Simulation summary

LuGeTe3 (P-31m) by rev-vdW-DF2 => effective mass of electrons 0.35 m₀
TaAuCu (P-6m2) by PBEsol => E_form -0.07 eV atom⁻¹